We ran TM on tetragonal RhCaO (P42/mmc) and found that its computed band gap is 0.00 eV.